Relaxed structures from a DFT study of the gas-phase abstraction Nb(CH3)3Cl2 + Cl → Nb(CH2)(CH3)2Cl2 + HCl

They can include metastable forms and fragments. Learned potentials proposed many of the starting structures.

The reactants' complex (3 C, 3 Cl, 9 H and 1 Nb atoms, doublet), relaxed in ωB97X-D3(BJ):
16
pbc="F F F"
Nb 0.003 0.036 0.03
C -1.52 -1.306 0.692
H -2.5 -0.851 0.463
H -1.41 -2.243 0.125
H -1.474 -1.528 1.769
C 1.575 0.864 1.239
H 1.358 1.891 1.559
H 1.71 0.22 2.123
H 2.501 0.847 0.642
C 0.047 -0.017 -2.11
H 0.049 -1.073 -2.421
H -0.849 0.483 -2.511
H 0.943 0.476 -2.52
Cl 1.424 -1.788 -0.017
Cl -0.424 2.455 -0.573
Cl -1.433 1.534 1.509
